DFT results

Formula & Case & Functional & Remark & Result \\
\hline
vacuum-separated Hf$_{0.5}$Zr$_{0.5}$O$_{2}$ (110) slab containing 8 cation layers and constructed from the monoclinic structure (space group P21/c) & Hf and Zr in alternate planes, with 2 H2O taken up on each face per 38 Å² cell & LDA on r2SCAN+rVV10 geometries & not checked against measurements & energy relative to the bulk monoclinic (P21/c) phase and free H2O at 0 K 11.1 meV per cation; energy of the crystal that it was cut from relative to the bulk monoclinic (P21/c) phase 0.3 meV per cation \\
slab model of the orthorhombic Pbcn ZrO$_{2}$ (111) surface (free-standing, 5 cation layers) & indexed on a 5.0 × 5.6 × 5.2 Å cell, with 2 H2O taken up on each face per 48 Å² cell & LDA on r2SCAN+rVV10 geometries & not checked against measurements; the Pbcn crystal isn't quite a minimum; it may have no barrier to the lower form; only metastable & energy relative to the bulk monoclinic (P21/c) phase and free H2O at 0 K 229.0 meV per cation \\
antipolar Pbca HfO$_{2}$ (010) slab in vacuum (6 cation layers) & indexed on a 10.0 × 5.2 × 5.0 Å cell, with 2 H2O taken up on each face per 50 Å² cell & one-shot HSE06 on r2SCAN+rVV10 orbitals and geometries & not checked against measurements & energy relative to the bulk monoclinic (P21/c) phase and free H2O at 0 K 167.0 meV per cation; energy of the crystal that it was cut from relative to the bulk monoclinic (P21/c) phase 56.9 meV per cation \\